Simulation summary

Task: estimate the PBEsol result for GaInScN3 in No. 156 (+2.25% biaxial strain in the (0001) plane).
Answer: mean atomic volume 11.4 A^3/atom